Simulation summary

| crystal | case | functional | remark | zero-point energy EZP [eV] |
|---|---|---|---|---|
| gaseous MgCp(NHtBu)⁻ | doublet, anion of: (tert-butylamido)(cyclopentadienyl)magnesium | ωB97X-D3(BJ) | the ion is at best metastable | 5.998 |
| gaseous YCl3(NMe3)⁻ | doublet, anion of: trichloro(trimethylamine)yttrium | ωB97X-D3(BJ) | - | 3.445 |
| gaseous Y(OH)(OEt)2⁻ | doublet, anion of: diethoxo(hydroxo)yttrium | ωB97X-D3(BJ) | - | 4.086 |
| gaseous VCl3(NEt2)⁻ | triplet, anion of: trichloro(diethylamido)vanadium | ωB97X-D3(BJ) | - | 3.879 |
| gaseous Co(EtCp)F⁺ | triplet, cation of: (ethylcyclopentadienyl)fluorocobalt | ωB97X-D3(BJ) | a ground state's spin is unsure | 3.865 |